DFT results

[r2SCAN+rVV10] CoNi2Pt2 (space group C2/m): B_0 = 234 GPa
[r2SCAN meta-GGA] CaScHg2 (space group Fm-3m): B_0 = 62 GPa
[r2SCAN meta-GGA] SnGeO3 (space group R-3): B_0 = 36 GPa
[DFT (PBEsol)] ZrSn2O6 (space group P4_2/mnm): B_0 = 197 GPa
[r2SCAN+rVV10] NaMgPdAgSb2 (space group Pmm2): B_0 = 66 GPa
[DFT (PBEsol)] Mg5Zr2Sb4 (space group P-4m2): B_0 = 57 GPa
[DFT (PBEsol)] NiMn5N5 (space group P4/mmm): B_0 = 222 GPa
[r2SCAN meta-GGA] Ti5Si3C (space group P6_3/mcm): B_0 = 161 GPa